Calculated properties

| Compound | Case | Method | Remark | Result |
|---|---|---|---|---|
| neutral V atom interacting with a neutral Fe atom in vacuum | lowest electronic state found, interaction energy divided by the bare nuclear Coulomb repulsion | scalar-relativistic r2SCAN | not checked against measurements | screening function at r = 0.2 Å 0.257; screening function at r = 0.25 Å 0.196; screening function at r = 0.3 Å 0.150; screening function at r = 0.35 Å 0.118; screening function at r = 0.4 Å 0.0949; screening function at r = 0.45 Å 0.0777 |
| Ga-doped layered hexagonal Al0.75Sc0.25N (8.33% of cation sites, layers held flat) | ε_xx = ε_yy = -3% referred to the wurtzite phase's (0001) plane, one SQS realization, Al32Sc12Ga4N48 | PBEsol | not checked against measurements | film energy relative to the wurtzite-type film 509.6 meV per formula unit |